Calculated properties

Within rev-vdW-DF2, the step SiF3N(CH3)2* → N(CH3)2* + SiF3* on the tetragonal polymorph of MoSi2, (110) facet, Mo/Si-terminated (remark: DFT didn't follow the whole path) is found to have a length of the breaking N-Si bond in the transition state of 1.82 angstrom, a magnitude of the TS imaginary frequency with the slab atoms held fixed of 86 1/cm, a total net Bader charge of the adsorbed species in the TS geometry of -0.30 e and an E_ZPE(TS) − E_ZPE(IS) of -0.02 eV.